Q: What does G0W0 from PBEsol give for D03 TaW3 (start: PBEsol)?
A: The PBEsol+G0W0 quasiparticle lifetime of electrons 2 eV above the Fermi level is 18.8 fs, the PBEsol+G₀W₀ inelastic mean free path (IMFP) of 2 eV electrons is 13.2 nm, the PBEsol+G0W0 quasiparticle lifetime of holes 2 eV below the Fermi level is 10.1 fs, the hole inelastic mean free path at 2 eV (G0W0 on top of PBEsol) is 4.3 nm and the PBEsol+G₀W₀ inelastic mean free path (IMFP) of 5 eV electrons is 1.5 nm.